Within DFT (r2SCAN), NH6AsO4 (I-42d) is found to have a net moment of 0.00 μB/atom.